We ran r2SCAN on ordered In0.75Ga0.25Sb (Pm-3m) (remark: doubtful: the cell and its end members may not have kept one structure) and found that its InSb–GaSb mixing energy (Fm-3m endmembers as reference) is 22.36 meV atom⁻¹.